Task: estimate the PBEsol result for adsorbed atomic F on the (111) surface of Co (space group Fm-3m) (unreconstructed, with the B step (close-packed, with a triangular microfacet), on the vicinal (332) surface with terraces 11.3 Å wide, one F per 7.3 Å of step, with F in the terrace's middle, in an fcc hollow, bonded to 3 Co of the terrace).
Answer: magnetic moment of F 0.1 μB